First-principles data

Ba2SiGeSe6 (C2, no. 5) | TM (remark: doubtful) | hole mass (harmonic mean over directions): 0.603 m_e
HfNbCSi (Pmn21, no. 31) | PET-MAD-S 1.6 (machine-learned potential) | volume: 15.1 Å³/atom
Pb2SnSe2Te (P3m1, no. 156) | DFT (LDA) (remark: without LO-TO splitting) | top optical phonon: 154 cm-1
Ba4TeO3 (Pm-3m, no. 221) | revPBE0 (remark: doubtful: it includes the strain energy of another functional's geometry) | energy of mixing from BaO and BaTe in the Fm-3m structure: 534.0 meV/atom
Pb2IrRhN2 (Pmmm, no. 47) | DFT-PBEsol | volume: 18.3 Å³/atom
β-CuCNS (P63mc, no. 186), [0001], [1-100] shear strain component = +5.4% | DFT-r2SCAN | static permittivity: 5.3
LaAlSeS (Pm, no. 6) | DFT-r2SCAN | energy of formation: -1.59 eV/atom
NaSrIrH6 (P3m1, no. 156) | TM | energy of formation: -0.48 eV/atom
MgFeNi2C (P4/mmm, no. 123) | DFT (LDA) | density of states within about 0.2 eV of the Fermi level: 0.634 states/eV per atom | largest spin moment on one atom: 0.000 μB
Ni5Tl (Cmmm) | DFT-r2SCAN | volume: 12.3 Å³/atom
LaBiO2I2 (P4mm) | AM05 | calculated smallest direct gap: 1.869 eV
Hf4AgN2S (P-6m2, no. 187) | PET-OMat-S (machine-learned potential) | elastic constant C44: 78.70 GPa | Poisson's ratio (Hill average): 0.280 | longitudinal speed of sound in a polycrystal: 4.624 km/s | transverse speed of sound in a polycrystal: 2.557 km/s | elastic Debye temperature: 341.6 K
CsRb2At3 (P-3m1, no. 164), -0.5% (0001) biaxial strain | DFT-r2SCAN | strain normal to the (0001) plane: 0.620 %
MnIn (P6/mmm, no. 191) | PET-OMat-S (machine-learned potential) | volume: 20.4 Å³/atom
SrAu2PdGe (Imm2) | DFT-PBEsol | volume: 20.4 Å³/atom
Y2LaNi (P4mm, no. 99) | PET-OMat-S (machine-learned potential) (remark: without LO-TO splitting) | top optical phonon: 135 cm-1